Computed values

Crystal	Space group	Case	Functional	Surface energy γ [J/m^2]
ZnPdSc	No. 63	(021)-oriented surface	r2SCAN	1.5